Simulation summary

GGA-PBEsol predicts that NaRhSSe (R3m, no. 160) (remark: doubtful) has a total (electronic + ionic) dielectric constant of 17.
mBEEF predicts that Ba₂Au₂CoO₂Se₂ (I4/mmm, no. 139) (remark: doubtful: it includes the strain energy of another functional's geometry) has a ΔEf of -1.3 eV/atom.
r²SCAN gives LuFCl₂ (C2/c, no. 15) (P = 4 GPa) (remark: without LO-TO splitting) a top zone-centre optical mode of 515 cm-1.
GGA-PBEsol gives TaRhCoMn (I-4m2) a density of 12.67 g/cm³, an average nearest-neighbor distance ⟨dNN⟩ of 2.635 Å, a lattice constant a of 3.755 Å, a c of 7.394 Å and a mean bond length between the Co site and its 12 nearest neighbours of 2.641 Å.
r2SCAN+rVV10 predicts that TiPtCu₄ (F4̄3m, no. 216) has an atomic volume of 13 Å³ per atom.
MACE-MPA-0+D3(BJ) (machine-learned potential) gives Cu₂ZnIn₂Se₅ (Cm, no. 8) a Voigt–Reuss–Hill shear modulus of 19.54 GPa, an E_Hill of 53.01 GPa, a ν (Hill average) of 0.356, a longitudinal sound speed in the polycrystalline material of 3.940 km/s, an aggregate shear-wave velocity VS of 1.861 km/s and a Debye temperature from elastic constants of 216.0 K.
HSE gives BaGa₂O₄ (P2₁, no. 4) (keeping the SrGa₂O₄ lattice) a computed direct gap Eg,dir of 5.174 eV.
rev-vdW-DF2 predicts that Ca₂LaAlN (P4/mmm, no. 123) (keeping the Ca₂LaInN lattice) has a computed energy band gap of 0.0 eV.